Simulation summary

We ran DFT-LDA on rutile TiO2 codoped with 1 Sc_Ti and 1 F_O per 16 f.u. (lowest arrangement found, stress-free, space group Cm, the ideal rutile cell's axes a ≤ b) (remark: not checked against measurements; functionals disagree on how polar it is; the cell is polar, so this may be a frozen ferroelectric's response; undoped rutile TiO2 comes out much too soft; includes local shifts around the defects) and found that its P_ionic from formal oxidation states is 3.4 μC/cm².